Simulation summary

DFT-PBEsol gives TiPt7Si5Ge3 (Pm, #6) a cell volume per atom of 15.5 Å3/atom. DFT-PBEsol gives titanium monosilicide (Fm-3m, #225) an enthalpy of formation of -0.49 eV per atom. Experimentally, TiSi (Pnma) has a formation enthalpy of -164.6 kJ/mol (298 K). DFT-PBEsol predicts that Sr2NbPbO6 (P4/mmm, #123) has a unit cell dimension a of 4.166 Å, a unit-cell parameter c of 8.428 Å, a density ρ of 6.486 g/cc and an average nearest-neighbor distance of 2.206 Å. PBE+U predicts that CsTlVF6 (Imma, #74) has a computed gap between occupied and unoccupied bands at the sampled k-points (may overestimate the band gap, reported as 0 below 0.1 eV) of 0.18 eV. DFT (LDA) predicts that IrCuAl (P3m1) has a total DOS at the Fermi energy of 0.393 states/eV per atom and a mean magnitude of the group velocity on the Fermi surface of 5.752 10⁵ m/s. DFT-PBEsol gives Ti2Ga (P63/mmc, #194) a N(E) within ~0.2 eV of EF of 1.158 states/eV per atom. SevenNet-l3i5 (machine-learned potential) gives Nb2WTiO8 (Pm, #6) a min. optical phonon freq. at Γ (imag. as negative) of -42.89 cm^-1. optB88-vdW gives CsCl-type TaRu (remark: doubtful: the cell is unstable against strain in DFT) an elastic constant C11 of 137.6 GPa, an elastic constant C12 of 311.1 GPa and an elastic constant C44 of 78.04 GPa.